First-principles data

With r²SCAN, we obtain for ZnBe2Te3 [Cc] (T = 600 K) a κ_ph of 7.9 W m-1 K-1, a lattice thermal conductivity κ_pure of isotopically pure material of 8.1 W m-1 K-1, a lattice contribution to the thermal conductivity with 100 nm grains of 4.1 W m-1 K-1, a phonon thermal diffusivity of 4.8 mm²/s, a constant-volume heat capacity of 1.63 MJ/(m³ K) and an anharmonic linewidth/frequency (heat-capacity-weighted, %) of 1.7. Calculations on MnVO(PO4) [P-1] (at 300 K) with r2SCAN+U yield an a-axis phonon thermal conductivity κ_ph of 8.1 W m-1 K-1, a κ_L along b of 6.8 W m-1 K-1 and a lattice thermal conductivity along the c axis of 5.8 W m-1 K-1. Calculations on Cu2InAlSe4 [I-4] (T = 300 K) with r²SCAN yield a κ_ph of 5.1 W m-1 K-1, a lattice thermal conductivity κ_pure of isotopically pure material of 5.1 W m-1 K-1, a lattice contribution to the thermal conductivity with 100 nm grains of 2.1 W m-1 K-1, a phonon thermal diffusivity of 3.0 mm²/s, a constant-volume heat capacity of 1.69 MJ/(m³ K) and an anharmonic linewidth/frequency (heat-capacity-weighted, %) of 2.4. With r²SCAN, we obtain for perovskite NaMgH3 (T = 300 K) an a-axis phonon thermal conductivity κ_ph of 6.3 W m-1 K-1, a κ_L along b of 6.2 W m-1 K-1 and a lattice thermal conductivity along the c axis of 5.5 W m-1 K-1. Calculations on K3Sc3SnS8 [R-3m] (T = 300 K) with r²SCAN yield an a-axis phonon thermal conductivity κ_ph of 3.2 W m-1 K-1, a κ_L along b of 3.2 W m-1 K-1 and a lattice thermal conductivity along the c axis of 1.7 W m-1 K-1. With r2SCAN+rVV10, we obtain for LaY2In3Te6 [C2/m] (T = 300 K) an a-axis phonon thermal conductivity κ_ph of 1.1 W m-1 K-1, a κ_L along b of 1.1 W m-1 K-1 and a lattice thermal conductivity along the c axis of 0.85 W m-1 K-1. With r²SCAN, we obtain for inverse spinel MgIn2O4 [Imma] (T = 300 K) an a-axis phonon thermal conductivity κ_ph of 19 W m-1 K-1, a κ_L along b of 22 W m-1 K-1 and a lattice thermal conductivity along the c axis of 18 W m-1 K-1. With r²SCAN, we obtain for CaHf(AsO4)2 [I-4m2] (at 600 K) an a-axis phonon thermal conductivity κ_ph of 3.4 W m-1 K-1, a κ_L along b of 3.4 W m-1 K-1 and a lattice thermal conductivity along the c axis of 4.5 W m-1 K-1.